Calculated properties

Within DFT (PBEsol), rhombohedral lithium bismuth tin oxide LiBiSn2O6 [R3, #146] is found to have a mass per unit volume of 7.228 g/cm3, a mean nearest-neighbor separation of 2.096 angstrom, a lattice constant a of 5.579 angstrom, a lattice constant c of 14.05 angstrom and a mean distance between the tin site and the 6 closest atoms of 2.084 angstrom.
Within GFN1-xTB (tight binding), tetragonal Ge3Sn [P-4m2, #115] is found to have a C44 of 33.30 GPa, a Poisson's ratio (Voigt–Reuss–Hill average) of 0.323, an empirically predicted hardness H_V of 4.194 GPa, a longitudinal sound speed in the polycrystalline material of 4.449 km s⁻¹, a transverse acoustic velocity v_T in polycrystalline form of 2.276 km s⁻¹ and an elastic-constant Debye temperature T_D of 256.0 K.
cubic intermetallic WTaFe2 [Fm-3m, #225] was studied in DFT (PBEsol), where its volume per atom equals 13.5 Å³ per atom.
Within rev-vdW-DF2, HfMoSe4 [P-3m1] (+1.5% biaxial strain in the (0001) plane) is found to have a density of states within about 0.4 eV of the Fermi energy of 0.176 states/eV per atom.